Within r2SCAN+SOC, Al3B2P3As2 in R3m (remark: doubtful: it includes the strain energy of another functional's geometry) is found to have an enthalpy of formation of -0.31 eV per atom.

TlNaS in P4/nmm was studied in rev-vdW-DF2, where its enthalpy of formation equals -0.74 eV per atom.